DFT results

Task: estimate the GGA-PBEsol result for Wᵢ in cubic diamond (C) (charge state q = 0) (remark: from a small supercell, whose images affect the defect strongly).
Answer: smallest eigenvalue of the on-site force-constant matrix of W 63.3 eV/Å², middle eigenvalue of the on-site force-constant matrix of W 72.3 eV/Å² and on-site force constant of W along the stiffest direction 82.2 eV/Å²